HSE06-D3(BJ)//r2SCAN+rVV10 gives the etch step (*GeH)(*Si)2SiH + HCl(g) → (*GeH)(*Si)SiHCl + *SiH (HCl breaking the Si-Si back bond) on H-terminated Si0.5Ge0.5(100)-(2×1) with one H per dimer atom (reacting Si initially bonded to H (1.49 Å), Si (2.35 Å), Si (2.36 Å) and Ge (2.46 Å), breaking the 2.36 Å bond, cell area 1.22 nm²) (remark: not checked against measurements; one random arrangement of the alloy) an initial-state adsorption energy E_ad (negative for binding) of -0.23 eV and an E_rxn (product minus isolated reactants) of -0.29 eV.

r2SCAN-D4//PBE0-D3(BJ) predicts that the gas-phase reaction SnH2(NMe2)2 → SnH(NMe2)2 + H has a bond dissociation enthalpy at 298 K of 264.7 kJ mol⁻¹.

transition-state theory on RPBE with PBEsol's prefactor gives a single Rh adatom at a close-packed step on Rh(100) (remark: the same calculation in r2SCAN+rVV10 missed its lab check on barriers) a terrace hopping rate per path at 25 °C of 0.00098 s⁻¹, a terrace hopping rate per path at 100 °C of 1.2 s⁻¹, a terrace hopping rate per path at 250 °C of 4300 s⁻¹ and a terrace hopping rate per path at 400 °C of 390000 s⁻¹.

r2SCAN+rVV10 gives the reaction F* + SiF3* → SiF4 (ligand's removal by a reducing agent's fragment; following SiF4 → SiF3* + F*; the grafted Si is bonded to three Ru of the surface) on bare Ru(0001) (1.01 nm² cell) a d(Si–F) at the TS (bond formed) of 2.27 Å, a length of the shortest of 3 scissile Si–Ru bonds in the TS geometry of 2.83 Å, a TS bond length r(Si–Ru), longest of 3 bonds broken in the reaction of 4.37 Å, a length of the shortest of 4 scissile F–Ru bonds in the TS geometry of 2.02 Å, a TS bond length r(F–Ru), longest of 4 bonds broken in the reaction of 3.23 Å and a lower bound on ν‡ (imaginary mode, absolute value) of 155 1/cm.

ωB97M-V/SMD//B3LYP-D4 gives the second intermediate in the aqueous oxidation of the Ge-Si bond of GeH(SiH3)F-SiH3 (a cluster model of SiGe) by HO2⁻ (3 further explicit waters, etchant at 1 mol/L, multistep oxidation; at this point: with the bond whole) a Wiberg bond index of the Ge–Si bond to the leaving group of 0.90, an intrinsic atomic orbital partial charge on the central germanium atom of 0.41 e and an IAO charge q(Si) of the leaving atom of 0.65 e.

ωB97M-V//r2SCAN+rVV10 predicts that adsorbed SiCl4 on amorphous Ta2O5 at an OH coverage of 4.7 groups per nm² (coverage 0.79 per nm², reacted: split into SiCl3 (on O) and Cl (unbound), 1 Si-Cl bond opened) (remark: not checked against measurements; one small patch, and a learned potential made the glass; the surface is metastable, as it has a lower form; other products may be lower) has a reactive adsorption energy from the gas (negative if exothermic) of -1.70 eV.

PBEsol + Boltzmann transport predicts that BiPd in #194 (remark: the same calculation in r2SCAN missed its lab check) has a phonon-limited electrical resistivity along a at 295 K of 10.3 micro-ohm cm, a ρ_ph along the c axis at 295 K of 13.2 micro-ohm cm and a directionally averaged electron-phonon resistivity at 295 K of 11.1 micro-ohm cm.

HSE06 on r2SCAN geometries gives a Zn atom (bonded to 4 O at 1.92 to 2.11 Å) in a-InGaZnO (In:Ga:Zn = 5:1:3) (melt-quench model no. 4, without defects) (remark: such values missed their lab check; a learned potential made the glass) a ⁶⁷Zn quadrupole coupling constant (C_Q) of 25.9 MHz.

r2SCAN+rVV10 predicts that 4H-SiC(0001), with one H on each top Si atom, after replacing 9.2 H per nm² by F (surface area of 0.98 nm² per cell) (remark: a rebuilt layer, which a real surface needn't reach; on the hexagonally stacked one of this polytype's two terraces; this method missed its lab check on level shifts) has a highest occupied energy level in the top half of the slab with respect to vacuum of -8.10 eV and an E_LUMO − E_vac for the upper half of the slab of -5.30 eV.

rev-vdW-DF2//r2SCAN+rVV10 predicts that the reaction Hf(NMe2)4 → C8H23HfN4* + H* (by C-H scission; Hf(NMe2)4 = tetrakis(dimethylamido)hafnium) on bare CoSi2(111) with the surface stacking sequence Si/Co/Si (A = 1.10 nm² per cell) (remark: not checked against measurements) has a reaction energy before product desorption, relative to the separated reactants of -2.23 eV.

r2SCAN meta-GGA predicts that calcium on the aluminum site (Ca_{Al}) in AlN (in the q = -1 charge state) (remark: such values missed their lab check) has a mean N 1s BE shift vs. defect-free bulk in the initial-state approximation (3 atoms 2.2 Å from the defect centre, lower-valued of 2 groups at this distance) of -1.46 eV, a N 1s BE(defective) − BE(pristine), initial state only, single atom, higher-valued of 2 kinds of site at 2.2 Å from the defect centre of -1.15 eV and an initial-state ΔBE(N 1s) vs. defect-free crystal (single atom at r = 3.0 Å from defect center) of -0.17 eV.

rev-vdW-DF2 predicts that an adlayer of atomic N on Mo(111) (1.2 nm² cell) has a work function for an areal density of 0.8 adsorbates per nm² of 4.27 eV, a Δq_Bader per adsorbate (mean, negative for electron gain) at 0.8 nm⁻² of -1.29 e, a work function for an areal density of 5.8 adsorbates per nm² of 4.28 eV and a Δq_Bader per adsorbate (mean, negative for electron gain) at 5.8 nm⁻² of -1.31 e.

r2SCAN-D4//ωB97X-D3(BJ) gives the gas-phase dissociation InMe(AsH3) → InMe + AsH3 (remark: not checked against measurements) a BDE(0 K) of 0.13 eV.

scalar-relativistic LDA gives an isolated pair of neutral Te and Hf atoms (lowest electronic state found, relative to the separate atoms) (remark: not checked against measurements; lacks spin-orbit coupling, which matters here) an interaction energy at a separation of 1.8 Å of 6.210 eV, an interaction energy at a separation of 2 Å of -1.300 eV, an interaction energy at a separation of 2.2 Å of -4.516 eV and an interaction energy at a separation of 2.4 Å of -5.552 eV.

LAK on r2SCAN geometries gives an H atom (of a hydroxyl; nearest O at 0.982 and 1.92 Å; its O has In at 2.09 Å (which has 5 O), In at 2.40 Å (4 O), In at 2.49 Å (6 O)) at interstitial H (charge -1; as a hydroxyl; nearest metals In at 2.7 Å, In at 2.8 Å, In at 2.9 Å, In at 3.0 Å and In at 3.1 Å) in glassy In2O3 (remark: such values missed their lab check, which had only other elements; a learned potential made the glass; it may ionize in a larger cell; metals trap two of the electrons, and in HSE06 such forms are almost never as stable as charge +1) a ²H NMR quadrupolar coupling parameter C_Q of 0.246 MHz and an electric field gradient asymmetry parameter of 0.03.

rev-vdW-DF2 on r2SCAN+rVV10 geometries gives the reaction Si-O + H2 → Si-H + H-O of one molecule with one Si-O bond in HfSiO4 with an amorphous structure (one bond chosen for product stability, 1.6 Å long, coordination 4 O at the attacked Si and 2 Si at the leaving O, angle at that O 130°) (remark: the same calculation in r2SCAN+rVV10 missed its lab check on reaction energies; a learned potential made the glass; the search is unsure in glasses with a metal; the attacked bond doesn't fully break) a Δ_rE relative to the infinitely separated molecule and glass, negative if exoergic of 0.26 eV.

B3LYP-D4/C-PCM with no outer waters gives the monoanion [MoOF3(OH)(H2O)]⁻ in water solution (distorted octahedral, S = 1/2) a minimum Mo–F bond length of 1.957 Å, a greatest distance from Mo to a bonded F atom of 1.975 Å, a d(Mo–O_oxo) of 1.684 Å, a Mo–OH bond length of 1.955 Å and a Mo–O(H2O) bond length of 2.465 Å.

DD-PBE0 on HSE06 geometries predicts that a pair made of an interstitial hydrogen atom and silicon on the aluminum site (H_{i}–Si_{Al}) in α-Al2O3 in #167 (charge -1, spin 1/2, about C3 symmetry, nucleus: Al with 6 O at 1.84 to 1.98 Å, 3.2 Å from the atom with the most spin, mean of 3 alike) (remark: the sign means little, as η is near 1) has a ²⁷Al C_Q of 2.01 MHz.

r2SCAN with semicore states predicts that a Zn atom (bonded to 4 O at 1.91 to 2.01 Å) (the lower in coupling of 2 such) in a-InZnO (In:Zn = 1:5) (melt-quench model no. 2, without defects) (remark: such values missed their lab check; a learned potential made the glass) has a ⁶⁷Zn quadrupole coupling constant (C_Q) of -20.5 MHz.

ωB97M-V//ωB97X-D3(BJ) predicts that gaseous TiH (name: titanium monohydride) has a spin multiplicity of the lowest electronic state of 4.

r2SCAN-D4//ωB97X-D3(BJ) predicts that gaseous P(OEt) (name: ethoxophosphorus) (remark: not checked against measurements) has a vertical ionization potential of 8.19 eV, an adiabatic ionization potential of 7.82 eV, an electron affinity (vertical) of 0.47 eV, an adiabatic electron affinity (AEA) of 0.61 eV and a negative-ion vertical detachment energy of 0.72 eV.

DFT (PBEsol) predicts that antipolar orthorhombic (Pbca) ZrO2 with Al on 6.25% of the cation sites, Ga on 6.25% of the cation sites and compensating vacancies on 3.12% of the O sites (stress-free, one quasi-random Zr28Al2Ga2O62 cell) (remark: not checked against measurements; the polar phase is strongly distorted) has a relative energy with respect to the ferroelectric Pca2_1 phase of 23.9 meV per formula unit.

r2SCAN meta-GGA predicts that Sc on Al's site at the intrinsic stacking fault on (111) in AlAs in F-43m (charge 0) (remark: not checked against measurements) has a segregation energy at the site closest to the fault plane (negative = bound) of -0.081 eV and a Δγ per 1% of sites (dilute random solution estimate) of -1.6 mJ/m².

DFT-LDA gives wurtzite AlN with 4.17% Zn and 4.17% Hf on the cation sublattice (zero external stress, single Al44Zn2Hf2N48 SQS cell, concerted ferroelectric switching via layered hexagonal geometry) (remark: the same calculation in r2SCAN+rVV10 missed its lab check; real films switch at far lower fields) an intrinsic coercive field from max. dE/dP along the path, forward switching of 24.6 MV/cm and an intrinsic coercive field from the maximum slope of the switching path, backward of 24.4 MV/cm.